Computed values

Calculations on the third transition state for Si–N bond cleavage by aqueous HF2⁻ in the silicon nitride cluster model Si(NH2)2(OH)-NHSiH3 (4 further explicit waters, etchant at 1 mol/L, associative path; at this point: H transfer) with B3LYP-D4/C-PCM yield a Si-N distance (bond to the leaving group) of 1.977 Å and a magnitude of the imaginary frequency of 526 cm-1.
With B3LYP-D4/C-PCM, we obtain for the fourth intermediate in the aqueous cleavage of the Si-N bond of SiCl(OH)2-NHSiH3 (a cluster model of nitride with leftover Cl) by HF with H3PO4 (3 further explicit waters, etchant at 1 mol/L, its parts already together, associative path; at this point: adduct) a Si-N distance (bond to the leaving group) of 1.967 Å, a Si-F distance (new bond) of 1.628 Å and an angle between the new bond and the bond to the leaving group of 87 degrees.
With B3LYP-D4/C-PCM, we obtain for TS-1 of the aqueous hydrolytic cleavage of the Si–N bond of Si(OH)3–NHSiH3 (cluster representing Si3N4) by water (4 further explicit waters, in pure water, associative path; at this point: Si-O forms) a Si-N distance (bond to the leaving group) of 1.915 Å, a magnitude of the imaginary frequency of 142 cm-1, a Si-O distance (forming bond) of 2.315 Å and an angle between the forming bond and the bond to the leaving group of 171 degrees.
Calculations on the product complex of the gas-phase reaction Ru(cyclo[CHCHCHCHN])(EtCp) + Si(OH)3(Si(OH)3) → Ru(Si(OH)3)(EtCp) + Si(OH)3(cyclo[NCHCHCHCH]) (singlet; second reactant: a molecular model of an oxygen vacancy, which is an Si-Si bond; surface modeled: silica) with ωB97X-D3(BJ) yield a Si-N distance (bond that the reaction forms) of 1.77 Å and a Si-N Mayer bond order (bond that the reaction forms) of 0.90.